DFT results

We ran r2SCAN0 on Rb4IrO4 (C2/m) and found that its theoretical widest gap near the Fermi level is 3.490 eV, its theoretical gap between filled and empty levels is 3.490 eV and its largest spin moment on one atom is 1.483 μB.